- amorphous TiO2 surface with an OH density of 4.1 nm⁻², reaction O-H* + Ru(tmm)(CO)3 → O-Ru(CO)3(tmm·H)* (Ru(tmm)(CO)3 = tricarbonyl(trimethylenemethane)ruthenium) at a full inhibitor layer of butylphosphonic acid (bound by BuPO3H2 + OH* → PC4H10O3* + H2O; 3.4 per nm²), lateral cell area: 1.46 nm²: ωB97M-V//r²SCAN+rVV10 (remark: not checked against measurements; from a constrained structure, not a true saddle; one patch of a glass that a learned potential made) transition-state level, with the zero of energy at the separated reactants 5.43 eV, activation barrier relative to the adsorbed state 6.22 eV
- clean W(110), reaction CoCp2 → C10H9Co* + H* (by C-H scission; CoCp2 = bis(cyclopentadienyl)cobalt), lateral cell area: 1.13 nm²: optB88-vdW//r²SCAN+rVV10 (remark: r2SCAN+rVV10 missed its lab check on barriers) transition-state level, with the zero of energy at the separated reactants -3.05 eV
- amorphous SiO2 surface with an OH density of 4.1 nm⁻², reaction O-H* + Hf(OiPr)4 → O-Hf(OiPr)3* + iPrOH (Hf(OiPr)4 = tetraisopropoxohafnium) at a full inhibitor layer of (dimethylamino)trimethylsilane (bound by SiMe3(NMe2) + H* → SiC3H9* + C2H7N; 2.8 per nm²), less one molecule per cell,, lateral cell area: 1.45 nm²: ωB97M-V//r²SCAN+rVV10 (remark: not checked against measurements; from a constrained structure, not a true saddle; one patch of a glass that a learned potential made; the slab has a lower form) transition-state level, with the zero of energy at the separated reactants -0.86 eV, increase in TS energy caused by the inhibitor, relative to the uninhibited surface, each at its best site 0.40 eV
- pristine C54-TiSi2(001), reaction Hf(NMe2)4 → C8H23HfN4* + H* (by C-H scission; Hf(NMe2)4 = tetrakis(dimethylamido)hafnium) at a full inhibitor layer of trimethoxy(propyl)silane (bound by Si(nPr)(OMe)3 → SiC5H13O2* + CH3O*; 1.3 per nm²), lateral cell area: 1.57 nm²: r²SCAN+rVV10 (remark: not checked against measurements; an unconfirmed saddle; the slab has a lower form) transition-state level, with the zero of energy at the separated reactants 0.11 eV, activation barrier relative to the adsorbed state 0.90 eV, increase in TS energy caused by the inhibitor, relative to the uninhibited surface, each at its best site 2.57 eV
- a-Si3N4 with an areal density of 4.3 per nm² for NH2 and 4.3 per nm² for NH, reaction N-H* + SiH2I2 → N-SiH2I* + HI, lateral cell area: 1.16 nm²: ωB97M-V//r²SCAN+rVV10 (remark: r2SCAN+rVV10 missed its lab check on barriers; its edge-sharing tetrahedra may be unusually reactive; one patch of a glass that a learned potential made; the slab has a lower form) transition-state level, with the zero of energy at the separated reactants -0.63 eV
- clean Cu(111), reaction HfI4 → HfI3* + I* at a full inhibitor layer of acetic acid (bound by AcOH → C2H3O2* + ½ H2; 6.7 per nm²), lateral cell area: 1.48 nm²: r²SCAN+rVV10 (remark: not checked against measurements; a higher saddle may lie on the way; from a constrained structure, not a true saddle; the inhibitors move aside, over an unknown barrier; the top may be a constrained point on the way into the layer) transition-state level, with the zero of energy at the separated reactants 0.06 eV, increase in TS energy caused by the inhibitor, relative to the uninhibited surface, each at its best site 2.69 eV
- clean Ru(0001), reaction [C4H9S]* + HfCpCl3 → Cl* + [C4H9S]Hf(C5H5)Cl2 (HfCpCl3 = trichloro(cyclopentadienyl)hafnium) at a full inhibitor layer of butanethiol (bound by BuSH → C4H9S* + ½ H2; 5.7 per nm²), less one molecule per cell,, lateral cell area: 1.57 nm²: optB88-vdW//r²SCAN+rVV10 (remark: not checked against measurements; from a constrained structure, not a true saddle) transition-state level, with the zero of energy at the separated reactants 0.94 eV, activation barrier relative to the adsorbed state 1.67 eV
- fluorosilicate glass (SiOF) with 7% F (modelled as Si36F8O68), reaction Si-O + H2 → Si-H + H-O of one molecule with one Si-O bond, at one 1.62 Å bond picked as typical, with the attacked Si bonded to 4 O, and the leaving O to 2 Si at an angle of 150° to the bond: rev-vdW-DF2 on r²SCAN+rVV10 geometries (remark: barely checked against measurements; the glass is a bond-switching model; probably about 0.2 eV too low, to judge by coupled cluster on molecules) E_TS (vs. free gas + empty glass) 2.59 eV, barrier height from the molecule's lowest-energy configuration adjacent to the bond 2.73 eV
- clean Mo(110), reaction MoCl5 → MoCl4* + Cl* at a full inhibitor layer of acetic acid (bound by AcOH → C2H3O* + O* + ½ H2; 3.9 per nm²), lateral cell area: 1.54 nm²: optB88-vdW//r²SCAN+rVV10 (remark: not checked against measurements; from a constrained structure, not a true saddle) transition-state level, with the zero of energy at the separated reactants -2.15 eV
- amorphous SiC:H with a hydrogen content of 42 at.% (simulation cell Si40C44H60), reaction Si-C + H2 → Si-H + H-C of one molecule with one Si-C bond, one representative reaction site, r(Si–C) = 1.88 Å, first shell of attacked Si: 1 H + 3 C, of leaving C: 2 H + 2 Si, at 108°, 111° and 112° from the C–Si bond: r²SCAN on r²SCAN+rVV10 geometries (remark: barely checked against measurements; the glass is a bond-switching model; other bonds change too; probably about 0.2 eV too low, to judge by coupled cluster on molecules) E_TS (vs. free gas + empty glass) 2.87 eV, barrier height from the molecule's lowest-energy configuration adjacent to the bond 2.57 eV
- hydrogenated amorphous silicon carbon nitride (SiCN:H) with 39 at.% H (model composition Si36N22C28H54), reaction Si-CH3 + CH3OH → Si-OCH3 + CH4 of one molecule with one Si-CH3 bond, scission of a representative 1.87 Å bond, with 1 N and 3 C around the attacked silicon and 3 H and 1 Si around the leaving carbon, whose other bonds lie 111°, 111° and 112° from it: PBE0-D3(BJ) on r²SCAN+rVV10 geometries (remark: barely checked against measurements; the glass is a bond-switching model; probably about 0.2 eV too low, to judge by coupled cluster on molecules) E_TS (vs. free gas + empty glass) 1.95 eV, barrier height from the molecule's lowest-energy configuration adjacent to the bond 2.53 eV
- amorphous Al2O3 with 7.2 OH per nm², reaction W(CO)6 → W(CO)5* + CO, 1.11 nm² cell: ωB97M-V//r²SCAN+rVV10 (remark: r2SCAN+rVV10 missed its lab check on barriers; one patch of a glass that a learned potential made; other bonds change too; the slab has a lower form) transition-state level, with the zero of energy at the separated reactants 0.58 eV
- amorphous Zr2Al2O7, reaction Al-O + NH3 → Al-NH2 + H-O of one molecule with one Al-O bond, at one 1.85 Å bond picked as typical, with the attacked Al bonded to 6 O, and the leaving O to 2 Al and 1 Zr at angles of 111° and 114° to the bond: r²SCAN+rVV10 (remark: barely checked against measurements; a learned potential made the glass; other bonds change too; probably about 0.2 eV too low, to judge by coupled cluster on molecules; the search is unsure in glasses with a metal; the attacked bond doesn't fully break) E_TS (vs. free gas + empty glass) 2.53 eV, barrier height from the molecule's lowest-energy configuration adjacent to the bond 0.28 eV
- clean Co(0001), reaction MoO2Cl2 → MoO2Cl* + Cl* at a full inhibitor layer of 3-hexyne (bound by hexyne → C6H9* + ½ H2; 3.4 per nm²), less one molecule per cell,, lateral cell area: 1.47 nm²: r²SCAN+rVV10 (remark: not checked against measurements; from a constrained structure, not a true saddle; the reference layer relaxed to a lower form) transition-state level, with the zero of energy at the separated reactants -2.74 eV
- organosilicate glass (SiCOH) with one methyl group to each Si (modelled as Si22C22O33H66), reaction Si-O + HF → Si-F + H-O of one molecule with one Si-O bond, at one 1.63 Å bond picked for a low transition state, with the attacked Si bonded to 3 O and 1 C, and the leaving O to 2 Si at an angle of 132° to the bond: rev-vdW-DF2 on r²SCAN+rVV10 geometries (remark: barely checked against measurements; the glass is a bond-switching model; probably about 0.2 eV too low, to judge by coupled cluster on molecules; the highest of 2 saddles; a higher saddle may lie on the way) E_TS (vs. free gas + empty glass) 0.55 eV, barrier height from the molecule's lowest-energy configuration adjacent to the bond 1.08 eV
- BPSG with an atomic ratio B:P:Si = 3:2:14 (modeled as Si28B6P4O75), reaction B-O + NH3 → B-NH2 + H-O of one molecule with one B-O bond, one site chosen for a low-lying TS, bond length 1.37 Å, attacked B neighbors: 3 O, leaving O neighbors: 1 B + 1 Si, B–O–Si angle: 144°: PBE0-D3(BJ) on r²SCAN+rVV10 geometries (remark: barely checked against measurements; the glass is a bond-switching model; other bonds change too; probably about 0.2 eV too low, to judge by coupled cluster on molecules; the highest of 3 saddles) E_TS (vs. free gas + empty glass) 0.46 eV, barrier height from the molecule's lowest-energy configuration adjacent to the bond 0.99 eV
- hydrogenated amorphous Si network (H12Si108) in which 10% of the atoms are H, reaction Si-H + H2 → Si-H + H2 of one molecule with one Si-H bond, at one 1.5 Å bond picked for a low product, with the attacked Si bonded to 1 H and 3 Si, and the leaving H to 1 Si: r²SCAN on r²SCAN+rVV10 geometries (remark: barely checked against measurements; a learned potential made the glass; other bonds change too; some cells of the glass have a lower form; probably about 0.2 eV too low, to judge by coupled cluster on molecules; counted from a lower form of the glass) E_TS (vs. free gas + empty glass) 2.53 eV
- hydroxylated monoclinic ZrO2(-111), with 4.5 bridging OH per nm², reaction O-H* + MoCl5 → O-MoCl4* + HCl at a full inhibitor layer of butylphosphonic acid (bound by BuPO3H2 + OH* → PC4H10O3* + H2O; 4.5 per nm²), less one molecule per cell,, 1.33 nm² cell: optB88-vdW//r²SCAN+rVV10 (remark: not checked against measurements; an unconfirmed saddle; the reference layer relaxed to a lower form) transition-state level, with the zero of energy at the separated reactants 0.76 eV, activation barrier relative to the adsorbed state 1.67 eV, increase in TS energy caused by the inhibitor, relative to the uninhibited surface, each at its best site 2.64 eV
- amorphous HfO2 surface with an OH density of 6.7 nm⁻², reaction O-H* + HfCp(NMe2)3 → O-Hf(C5H5)(NMe2)2* + HNMe2 (HfCp(NMe2)3 = (cyclopentadienyl)tris(dimethylamido)hafnium) at a full inhibitor layer of hexanethiol (bound by HexSH + OH* → C6H13S* + H2O; 4.2 per nm²), less one molecule per cell,, lateral cell area: 1.19 nm²: ωB97M-V//r²SCAN+rVV10 (remark: not checked against measurements; a surface atom is drawn up, over an unknown barrier; an unconfirmed saddle; one patch of a glass that a learned potential made) transition-state level, with the zero of energy at the separated reactants 0.94 eV, activation barrier relative to the adsorbed state 2.01 eV, increase in TS energy caused by the inhibitor, relative to the uninhibited surface, each at its best site 2.75 eV
- Cu2O(100) with a bridging OH density of 5.6 nm⁻², as a model of the native oxide on Cu, reaction Ru(tmm)(CO)3 → Ru(tmm)(CO)2* + CO (Ru(tmm)(CO)3 = tricarbonyl(trimethylenemethane)ruthenium) at a full inhibitor layer of bis(dimethylamino)dimethylsilane (bound by SiMe2(NMe2)2 + H* → SiC4H12N* + C2H7N; 1.4 per nm²), lateral cell area: 1.43 nm²: HSE06-D3(BJ)//r²SCAN+rVV10 (remark: not checked against measurements) transition-state level, with the zero of energy at the separated reactants 1.33 eV, activation barrier relative to the adsorbed state 2.04 eV, increase in TS energy caused by the inhibitor, relative to the uninhibited surface, each at its best site 0.31 eV, ΔE_rxn (separated reactants → adsorbed products) 1.08 eV, reaction energy from the separated reactants to the separated products 1.11 eV
- non-crystalline Si2N2O, reaction Si-O + H2 → Si-H + H-O of one molecule with one Si-O bond, scission of a representative 1.6 Å bond, with 3 O and 1 N around the attacked silicon and 2 Si subtending 145° at the leaving oxygen: r²SCAN+rVV10 (remark: barely checked against measurements; a learned potential made the glass; other bonds change too; probably about 0.2 eV too low, to judge by coupled cluster on molecules; the attacked bond doesn't fully break) E_TS (vs. free gas + empty glass) 2.92 eV, barrier height from the molecule's lowest-energy configuration adjacent to the bond 3.00 eV
- pristine TiN(100), reaction MoF6 → MoF5* + F* at a full inhibitor layer of bis(dimethylamino)dimethylsilane (bound by SiMe2(NMe2)2 → SiC4H12N* + C2H6N*; 1.1 per nm²), less one molecule per cell,, lateral cell area: 1.78 nm²: rev-vdW-DF2//r²SCAN+rVV10 (remark: not checked against measurements; a higher saddle may lie on the way) transition-state level, with the zero of energy at the separated reactants -3.95 eV, activation barrier relative to the adsorbed state 0.55 eV, increase in TS energy caused by the inhibitor, relative to the uninhibited surface, each at its best site -0.33 eV
- amorphous Ta2O5 with 4.7 OH per nm², reaction O-[C3H9Si]* + Hf(NMe2)4 → O-Hf(NMe2)3* + [C3H9Si]NMe2 (Hf(NMe2)4 = tetrakis(dimethylamido)hafnium) at a full inhibitor layer of (dimethylamino)trimethylsilane (bound by SiMe3(NMe2) + H* → SiC3H9* + C2H7N; 3.9 per nm²), less one molecule per cell,, 1.27 nm² cell: rev-vdW-DF2//r²SCAN+rVV10 (remark: not checked against measurements; from a constrained structure, not a true saddle; one patch of a glass that a learned potential made; the slab has a lower form) transition-state level, with the zero of energy at the separated reactants 1.46 eV, activation barrier relative to the adsorbed state 2.02 eV
- non-crystalline Al2SiO5, reaction Si-O + H2O → Si-OH + H-O of one molecule with one Si-O bond, one site chosen for a low-lying TS, bond length 1.57 Å, attacked Si neighbors: 4 O, leaving O neighbors: 1 Si + 1 Al, Si–O–Al angle: 147°: rev-vdW-DF2 on r²SCAN+rVV10 geometries (remark: barely checked against measurements; a learned potential made the glass; other bonds change too; probably about 0.2 eV too low, to judge by coupled cluster on molecules; the search is unsure in glasses with a metal; the attacked bond doesn't fully break) E_TS (vs. free gas + empty glass) -0.27 eV
- amorphous SiO_x network with stoichiometry x = 1.5 (represented by Si44O66), reaction Si-O + HF → Si-F + H-O of one molecule with one Si-O bond, single typical site: bond length 1.64 Å, Si under attack with 4 O neighbors, departing O with 2 Si neighbors and a bond angle of 124°: PBE0-D3(BJ) on r²SCAN+rVV10 geometries (remark: barely checked against measurements; the glass is a bond-switching model; probably about 0.2 eV too low, to judge by coupled cluster on molecules; the highest of 2 saddles) E_TS (vs. free gas + empty glass) 1.22 eV, barrier height from the molecule's lowest-energy configuration adjacent to the bond 1.65 eV